Computed values

Ti2TaMoNb2C6 (C2) by hybrid DFT (HSE06) => formation enthalpy -0.72 eV atom⁻¹
Hf4Si2CN (P-3m1) by hybrid DFT (HSE06) (remark: doubtful: it includes the strain energy of another functional's geometry) => formation enthalpy -0.99 eV atom⁻¹
ordered Mg0.2Cd0.8Se0.6S0.4 (C2) by PET-OMAD-S+D3(BJ) (machine-learned potential) => formation enthalpy -0.70 eV atom⁻¹
NaCuC2 (P4/mmm) by DFT (PBEsol) => formation enthalpy 0.42 eV atom⁻¹
Y4NbV3Si4 (I-42m) by SevenNet-l3i5 (machine-learned potential) => formation enthalpy -0.60 eV atom⁻¹
KLu2NbO6 (C2/m) by hybrid DFT (HSE06) (remark: doubtful: it includes the strain energy of another functional's geometry) => formation enthalpy -3.14 eV atom⁻¹
LaSeBr (P4/nmm) by r²SCAN+D3(BJ) => formation enthalpy -2.34 eV atom⁻¹
ordered CaMg0.5Cd1.5Sb2 (Cm) by PET-OMAD-S (machine-learned potential) => formation enthalpy -0.53 eV atom⁻¹
CSi3 (Cm) by hybrid DFT (HSE06) => formation enthalpy 0.16 eV atom⁻¹
Ti3W2 (R-3m) by SevenNet-0 (machine-learned potential) => formation enthalpy -0.24 eV atom⁻¹
Na2RbPS4 (I-42m) by SG4 => formation enthalpy -0.88 eV atom⁻¹
Sc2AlP (Cmcm) by rVV10 (remark: doubtful: it includes the strain energy of another functional's geometry) => formation enthalpy -0.90 eV atom⁻¹